aqueous Si–N bond cleavage by HF at a Si(OH)-NH corner site of the Si4(NH)6 cage model of silicon nitride (other corners H-terminated), associative pathway, 3 additional explicit waters, etchant concentration 1 mol/L; r2SCAN-D4/SMD//B3LYP-D4 (remark: this method missed its lab check; the change with temperature is unreliable; ωB97M-V's Si-N barriers are far below those from measured etch rates); log₁₀(k_TST/s⁻¹) per bond (80 °C, [etchant] = 1 M): 10.0
Ge–Si bond cleavage in Ge(GeH3)2(OH)-SiH3 (a cluster model of SiGe) by OH⁻ in aqueous solution, associative pathway, 3 additional explicit waters, etchant concentration 1 mol/L; PBE0-D3(BJ)/SMD//B3LYP-D4 (remark: this method missed its lab check; the change with temperature is unreliable; ωB97M-V's barriers for Ge and SiGe are far above those from measured etch rates); log₁₀(k_TST/s⁻¹) per bond (80 °C, [etchant] = 1 M): -1.5
the aqueous cleavage of the Si-O bond of SiF3-OSi(OSiH3)3 (a cluster model of SiO2) by F⁻, 3 further explicit waters, etchant at 1 mol/L, associative path; r2SCAN-D4/SMD//B3LYP-D4 (remark: this method missed its lab check; the change with temperature is unreliable); log₁₀(k_TST/s⁻¹) per bond (80 °C, [etchant] = 1 M): 7.4
Si(OH)3-NH2 + 2 HF reaction in water (Si–N cleavage, silicon nitride cluster model), 3 additional explicit water molecules, 1 M preassociated etchant, associative pathway; ωB97M-V/C-PCM//B3LYP-D4 (remark: this method missed its lab check; the change with temperature is unreliable; ωB97M-V's Si-N barriers are far below those from measured etch rates); log10 of the Eyring rate constant per bond (s⁻¹) at 80 °C and 1 M preassociated etchant: 11.0
Si–C bond scission in Si(OSiH3)2(OH)-CH3, a molecular model of low-k organosilicate glass, via acidic hydrolysis with H3O⁺ in water, 1 M etchant, +3 explicit H2O, dissociative route; r2SCAN-D4/SMD//B3LYP-D4 (remark: this method missed its lab check; the change with temperature is unreliable; probably too high, as the hydronium must stay beside the bond); log₁₀(k_TST/s⁻¹) per bond (80 °C, [etchant] = 1 M): -15.1; log₁₀(k_TST/s⁻¹) per bond (160 °C, [etchant] = 1 M): -11.7
the aqueous cleavage of the Si-N bond of Si(OSi(OH)3)(OH)2-NHSiH3 (a cluster model of nitride with silica on it) by OH⁻, 3 further explicit waters, etchant at 1 mol/L, associative path; LC-ωPBE-D3(BJ)/SMD//B3LYP-D4 (remark: this method missed its lab check; the change with temperature is unreliable; ωB97M-V's Si-N barriers are far below those from measured etch rates); log₁₀(k_TST/s⁻¹) per bond (80 °C, [etchant] = 1 M): 3.7
the aqueous cleavage of the Si-O bond of Si(NH2)2(OH)-OSiH3 (a cluster model of silicon oxynitride) by HF, 3 further explicit waters, etchant at 1 mol/L, associative path; DLPNO-CCSD(T)/CBS//B3LYP-D4 plus ωB97M-V/SMD solvation (remark: this method missed its lab check; the change with temperature is unreliable; probably overstates the barrier, as another protonated group would leave first); log₁₀(k_TST/s⁻¹) per bond (80 °C, [etchant] = 1 M): 1.1
Si–N bond cleavage in Si(CH2SiH3)(OH)2-NHSiH3 (a cluster model of SiCN) by OH⁻ in aqueous solution, associative pathway, 3 additional explicit waters, etchant concentration 1 mol/L; PBE0-D3(BJ)/SMD//B3LYP-D4 (remark: this method missed its lab check; the change with temperature is unreliable; ωB97M-V's Si-N barriers are far below those from measured etch rates); log₁₀(k_TST/s⁻¹) per bond (80 °C, [etchant] = 1 M): 1.5
aqueous oxidation of the Si-Si bond of Si(OSiH3)(SiH3)2-SiH3 (a cluster model of silicon under its native oxide) by peracetic acid, multistep oxidation in 1 M etchant with 3 extra explicit solvent waters; ωB97M-V/C-PCM//B3LYP-D4 (remark: this method missed its lab check; the change with temperature is unreliable); log₁₀(k_TST/s⁻¹) per bond (80 °C, [etchant] = 1 M): -5.8
Si-Si scission by NH3(aq) (Si model cluster: Si(SiH3)2(OH)-SiH3), 3 additional explicit water molecules, 1 M etchant, direct pathway without adduct formation; DLPNO-CCSD(T)/CBS//B3LYP-D4 plus ωB97M-V/SMD solvation (remark: this method missed its lab check; the change with temperature is unreliable); log₁₀(k_TST/s⁻¹) per bond (80 °C, [etchant] = 1 M): -8.6
Si-Si scission by HF(aq) (Si model cluster: Si(SiH3)2(OH)-SiH3), 1 further explicit water, etchant at 1 mol/L, associative path; PBE0-D3(BJ)/SMD//B3LYP-D4 (remark: this method missed its lab check; the change with temperature is unreliable; a lower path may exist); log₁₀(k_TST/s⁻¹) per bond (80 °C, [etchant] = 1 M): -10.4
aqueous Si-N acid hydrolysis of SiF3-NH2 (SiN cluster model) with H3O⁺, associative pathway, 3 additional explicit waters, etchant concentration 1 mol/L; r2SCAN-D4/SMD//B3LYP-D4 (remark: this method missed its lab check; the change with temperature is unreliable; probably too high, as the hydronium must stay beside the bond; ωB97M-V's Si-N barriers are far below those from measured etch rates); log₁₀(k_TST/s⁻¹) per bond (80 °C, [etchant] = 1 M): 3.9; log₁₀(k_TST/s⁻¹) per bond (160 °C, [etchant] = 1 M): 3.6
cleavage of the Si-N bond in SiF3-NHSiH3 (Si3N4 cluster model) by aqueous HF in the presence of acetic acid, 3 additional explicit water molecules, 1 M preassociated etchant, associative pathway; LC-ωPBE-D3(BJ)/SMD//B3LYP-D4 (remark: this method missed its lab check; the change with temperature is unreliable; ωB97M-V's Si-N barriers are far below those from measured etch rates); log10 of the Eyring rate constant per bond (s⁻¹) at 80 °C and 1 M preassociated etchant: 6.3
aqueous cleavage of the Si-O bond of Si(OH)3-OCH3 (a cluster model of deposited SiO2) by water, associative reaction in pure water with 3 more waters included explicitly; LC-ωPBE-D3(BJ)/SMD//B3LYP-D4 (remark: this method missed its lab check; the change with temperature is unreliable); log10(k_Eyring/s⁻¹) per bond at 80 °C in pure water: -1.6; log10(k_Eyring/s⁻¹) per bond at 160 °C in pure water: -0.7
Ga-As bond oxidation in an aqueous medium with H2O2 as the oxidizing agent (GaAs represented by a GaCl2(H2O)-AsH2 cluster), multistep oxidation in 1 M etchant with 3 extra explicit solvent waters; PBE0-D3(BJ)/SMD//B3LYP-D4 (remark: this method missed its lab check; the change with temperature is unreliable; B3LYP-D4 and ωB97M-V disagree, so the saddle may be misplaced; the metal has fewer neighbors than in many solids, so may react far more easily than its film; the metal may hold too few waters; ωB97M-V's barriers on metals are below measured ones); log₁₀(k_TST/s⁻¹) per bond (80 °C, [etchant] = 1 M): 0.0
aqueous oxidation of the Si-Si bond of Si(SiH3)2(OH)-SiH3 (a cluster model of silicon) by peracetic acid with HF, 1 mol dm⁻³ preassociated etchant, 3 further water molecules treated explicitly, oxidation in more than one elementary step; PBE0-D3(BJ)/SMD//B3LYP-D4 (remark: this method missed its lab check; the change with temperature is unreliable); log10 of the Eyring rate constant per bond (s⁻¹) at 80 °C and 1 M preassociated etchant: -1.3
ethylenediamine-assisted hydrolysis of the Si–N bond in the silicon nitride cluster model Si(NH2)3-N(SiH3)2 in aqueous solution, associative pathway, 3 additional explicit waters, etchant concentration 1 mol/L; ωB97M-V/C-PCM//B3LYP-D4 (remark: this method missed its lab check; the change with temperature is unreliable; probably overstates the barrier, as another protonated group would leave first; ωB97M-V's Si-N barriers are far below those from measured etch rates); log₁₀(k_TST/s⁻¹) per bond (80 °C, [etchant] = 1 M): -1.3
reaction of HF with In(OH)2(H2O)–AsH2 (model compound for InAs) that cleaves the In–As linkage in aqueous solution, pathway with the entering group first bound to the metal, at 1 M etchant with 3 more explicit waters; r2SCAN-D4/SMD//B3LYP-D4 (remark: this method missed its lab check; the change with temperature is unreliable; the metal has fewer neighbors than in many solids, so may react far more easily than its film; the metal may hold too few waters; ωB97M-V's barriers on metals are below measured ones); log₁₀(k_TST/s⁻¹) per bond (80 °C, [etchant] = 1 M): 0.0
aqueous oxidation of the Si-Si bond of Si(OH)-Si at a corner of a ten-atom cage cut from silicon and capped with H, as on a (111) face (a cluster model of silicon) by H2O2, multistep oxidation in 1 M etchant with 3 extra explicit solvent waters; PBE0-D3(BJ)/SMD//B3LYP-D4 (remark: this method missed its lab check; the change with temperature is unreliable); log₁₀(k_TST/s⁻¹) per bond (80 °C, [etchant] = 1 M): -1.9
Si-C cleavage by F⁻(aq) in Si(OH)3-CH2SiH3 (cluster model for SiC or SiCO), associative pathway, 4 additional explicit waters, etchant concentration 1 mol/L; ωB97M-V/C-PCM//B3LYP-D4 (remark: this method missed its lab check; the change with temperature is unreliable); log₁₀(k_TST/s⁻¹) per bond (80 °C, [etchant] = 1 M): -7.8
rupture of the Si–O linkage of Si(OSiH3)2F-OSiH3 (a molecular model of SiO2) on attack by HF together with H3PO4 in water, 3 additional explicit water molecules, 1 M preassociated etchant, associative pathway; ωB97M-V/C-PCM//B3LYP-D4 (remark: this method missed its lab check; the change with temperature is unreliable); log10 of the Eyring rate constant per bond (s⁻¹) at 80 °C and 1 M preassociated etchant: 0.5; log10 of the Eyring rate constant per bond (s⁻¹) at 160 °C and 1 M preassociated etchant: 0.7
the aqueous cleavage of the Si-H bond of Si-H at a corner of a ten-atom cage cut from silicon and capped with H, as on a (111) face (a cluster model of silicon) by HF2⁻, 3 further explicit waters, etchant at 1 mol/L, associative path; r2SCAN-D4/SMD//B3LYP-D4 (remark: this method missed its lab check; the change with temperature is unreliable); log₁₀(k_TST/s⁻¹) per bond (80 °C, [etchant] = 1 M): -4.5
In–O bond cleavage in InF2(H2O)-OIn(OH)2(H2O) (a cluster model of In2O3) by HF together with H3O⁺ in aqueous solution, microsolvated by 3 additional H2O, c(preassociated etchant) = 1 mol/L, entering ligand first adds to the metal center; r2SCAN-D4/SMD//B3LYP-D4 (remark: this method missed its lab check; the change with temperature is unreliable; rough, as its top isn't a saddle; the metal has fewer neighbors than in many solids, so may react far more easily than its film; the metal may hold too few waters; ωB97M-V's barriers on metals are below measured ones; forms with a further bridge, which can be much lower, were left out); log10 of the Eyring rate constant per bond (s⁻¹) at 80 °C and 1 M preassociated etchant: 3.5
reaction of HF2⁻ with Ge(GeH3)3-H (a germanium cluster model) in water that breaks the Ge–H bond, 3 additional explicit water molecules, 1 M etchant, direct pathway without adduct formation; ωB97M-V/C-PCM//B3LYP-D4 (remark: this method missed its lab check; the change with temperature is unreliable; ωB97M-V's barriers for Ge and SiGe are far above those from measured etch rates); log₁₀(k_TST/s⁻¹) per bond (80 °C, [etchant] = 1 M): -9.5
In–O bond cleavage in the indium silicate cluster model [In(OH)3–OSi(OH)3]⁻ by aqueous HCl, microsolvated by 3 additional H2O, c(preassociated etchant) = 1 mol/L, entering ligand first adds to the metal center; PBE0-D3(BJ)/SMD//B3LYP-D4 (remark: this method missed its lab check; the change with temperature is unreliable; the metal has fewer neighbors than in many solids, so may react far more easily than its film; the metal may hold too few waters; ωB97M-V's barriers on metals are below measured ones; forms with a further bridge, which can be much lower, were left out); log10 of the Eyring rate constant per bond (s⁻¹) at 80 °C and 1 M preassociated etchant: 8.7
the aqueous oxidation of the Ge-H bond of GeH3-H by HO2⁻, 3 further explicit waters, etchant at 1 mol/L, one-step oxidation; r2SCAN-D4/SMD//B3LYP-D4 (remark: this method missed its lab check; the change with temperature is unreliable; ωB97M-V's barriers for Ge and SiGe are far above those from measured etch rates); log₁₀(k_TST/s⁻¹) per bond (80 °C, [etchant] = 1 M): -0.8
cleavage of the Ge–H bond in the germanium cluster model Ge(GeH3)(OH)2–H by HF in aqueous solution, associative pathway, 3 additional explicit waters, etchant concentration 1 mol/L; LC-ωPBE-D3(BJ)/SMD//B3LYP-D4 (remark: this method missed its lab check; the change with temperature is unreliable; ωB97M-V's barriers for Ge and SiGe are far above those from measured etch rates); log₁₀(k_TST/s⁻¹) per bond (80 °C, [etchant] = 1 M): -7.1
the aqueous oxidation of the Si-Ge bond of Si(SiH3)2(OH)-GeH3 (a cluster model of SiGe) by peracetic acid, 3 further explicit waters, etchant at 1 mol/L, multistep oxidation; LC-ωPBE-D3(BJ)/SMD//B3LYP-D4 (remark: this method missed its lab check; the change with temperature is unreliable; ωB97M-V's barriers for Ge and SiGe are far above those from measured etch rates); log₁₀(k_TST/s⁻¹) per bond (80 °C, [etchant] = 1 M): -4.4
HF-induced Si–C bond rupture in Si(OH)3-CH2SiH3 (a molecular model of SiC or SiCO) in aqueous media, no further explicit waters, etchant at 1 mol/L, associative path; ωB97M-V/C-PCM//B3LYP-D4 (remark: this method missed its lab check; the change with temperature is unreliable); log₁₀(k_TST/s⁻¹) per bond (80 °C, [etchant] = 1 M): -11.8
aqueous cleavage of the Ge-O bond of Ge(GeH3)3-OH (a cluster model of germanium) by HF2⁻, associative pathway, 3 additional explicit waters, etchant concentration 1 mol/L; ωB97M-V/C-PCM//B3LYP-D4 (remark: this method missed its lab check; the change with temperature is unreliable); log₁₀(k_TST/s⁻¹) per bond (80 °C, [etchant] = 1 M): 2.4
Si-C bond breaking by the HF/H3O⁺ pair in the water-solvated Si(OSiH3)3-CH3 cluster model of a low-dielectric-constant organosilicate, 3 additional explicit water molecules, 1 M preassociated etchant, associative pathway; LC-ωPBE-D3(BJ)/SMD//B3LYP-D4 (remark: this method missed its lab check; the change with temperature is unreliable); log10 of the Eyring rate constant per bond (s⁻¹) at 80 °C and 1 M preassociated etchant: -15.2
aqueous oxidation of the Ge-Ge bond of GeH2(GeH3)-GeH3 (a cluster model of germanium) by H2O2 with H3O⁺, 3 more explicit waters, c(etchant) = 1 mol/L, etchant preassembled, oxidation in one step; LC-ωPBE-D3(BJ)/SMD//B3LYP-D4 (remark: this method missed its lab check; the change with temperature is unreliable; ωB97M-V's barriers for Ge and SiGe are far above those from measured etch rates); log10 of the Eyring rate constant per bond (s⁻¹) at 80 °C and 1 M preassociated etchant: -14.2